Computed values

[HSE06-D3//r2SCAN+rVV10] EtI adsorbed on α-cristobalite SiO2(101) with 2.4 OSiMe3 and 2.4 OH per nm², molecularly adsorbed at 0.61 per nm² (remark: not checked against measurements; one of several forms of this termination): ΔE_ads (negative means binding) = -0.51 eV
[r2SCAN+rVV10] Si2Cl6 adsorbed on Si(100)-(2×1), with one OH and one H on each dimer, and every OH on the same side of the row, coverage 0.85 per nm², intact (remark: not checked against measurements): ΔE_ads (negative means binding) = -0.62 eV
[r2SCAN+rVV10//rev-vdW-DF2] CpH/Ru(10-15) (remark: the same calculation in rev-vdW-DF2 missed its lab check): binding energy to the surface (negative if bound) = -3.18 eV, energy of formation from CH4(g) and H2(g) = 3.59 eV
[r2SCAN+rVV10] Cl2 + chlorinated monoclinic HfO2(-111) system with 2.3 terminal and 6.9 bridging Cl per nm², molecularly adsorbed at 0.76 per nm² (remark: not checked against measurements): ΔE_ads (negative means binding) = -0.32 eV